{"formula": "gaseous HfF3(NH2)⁻", "case": "doublet, anion of: amidotrifluorohafnium", "xc": "ωB97X-D3(BJ)", "Hirshfeld spin population on the NH2 ligand": 0.03}